Pt2GeSi (Pmn21), under biaxial strain of +1% in the (010) plane by GGA-PBEsol -> volume 16 Å³ per atom